B1 sodium fluoride, p-type carriers by HSE06 + spin-orbit coupling (remark: The holes are so heavy that they may hop rather than move in bands, which the calculation assumes) -> Seebeck coefficient at 300 K (doping 1e+18 per cm³) 780 μV/K, Seebeck coefficient at 300 K (doping 1e+19 per cm³) 582 μV/K, Seebeck coefficient at 300 K (doping 1e+20 per cm³) 386 μV/K, Seebeck coefficient at 300 K (doping 1e+21 per cm³) 206 μV/K
Cd<sub>2</sub>P<sub>3</sub>I (space group C2/c), p-type carriers by HSE06 + spin-orbit coupling -> Seebeck coefficient at 300 K (doping 1e+18 per cm³) 508 μV/K, Seebeck coefficient at 300 K (doping 1e+19 per cm³) 314 μV/K, Seebeck coefficient at 300 K (doping 1e+20 per cm³) 146 μV/K, Seebeck coefficient at 300 K (doping 1e+21 per cm³) 64 μV/K
β-tin monosulfide (space group Cmcm), p-type carriers by HSE06 + spin-orbit coupling -> Seebeck coefficient at 300 K (doping 1e+18 per cm³) 330 μV/K, Seebeck coefficient at 300 K (doping 1e+19 per cm³) 155 μV/K, Seebeck coefficient at 300 K (doping 1e+20 per cm³) 66 μV/K
forsterite (Mg2SiO4) (space group Pnma), electrons by r2SCAN + spin-orbit coupling -> Seebeck coefficient at 300 K (doping 1e+18 per cm³) -384 μV/K, Seebeck coefficient at 300 K (doping 1e+19 per cm³) -195 μV/K, Seebeck coefficient at 300 K (doping 1e+20 per cm³) -59 μV/K
InNaS<sub>2</sub> (space group R-3m), p-type carriers by HSE06 + spin-orbit coupling -> Seebeck coefficient at 300 K (doping 1e+18 per cm³) 693 μV/K, Seebeck coefficient at 300 K (doping 1e+19 per cm³) 495 μV/K, Seebeck coefficient at 300 K (doping 1e+20 per cm³) 299 μV/K, Seebeck coefficient at 300 K (doping 1e+21 per cm³) 121 μV/K
Zn2Si2As3P (space group C2), electrons by r2SCAN + spin-orbit coupling -> Seebeck coefficient at 300 K (doping 1e+18 per cm³) -481 μV/K, Seebeck coefficient at 300 K (doping 1e+19 per cm³) -288 μV/K, Seebeck coefficient at 300 K (doping 1e+20 per cm³) -125 μV/K, Seebeck coefficient at 300 K (doping 1e+21 per cm³) -40 μV/K
potassium nitrate phase IV (space group Pnma), electron transport by HSE06 + spin-orbit coupling (remark: The electrons are so heavy that they may hop rather than move in bands, which the calculation assumes) -> Seebeck coefficient at 300 K (doping 1e+18 per cm³) -748 μV/K, Seebeck coefficient at 300 K (doping 1e+19 per cm³) -550 μV/K, Seebeck coefficient at 300 K (doping 1e+20 per cm³) -352 μV/K, Seebeck coefficient at 300 K (doping 1e+21 per cm³) -158 μV/K
lithium hexahydridoplatinate(IV) (Li<sub>2</sub>PtH<sub>6</sub>) (space group Fm-3m), electron transport by HSE06 + spin-orbit coupling -> Seebeck coefficient at 300 K (doping 1e+18 per cm³) -472 μV/K, Seebeck coefficient at 300 K (doping 1e+19 per cm³) -277 μV/K, Seebeck coefficient at 300 K (doping 1e+20 per cm³) -107 μV/K, Seebeck coefficient at 300 K (doping 1e+21 per cm³) -26 μV/K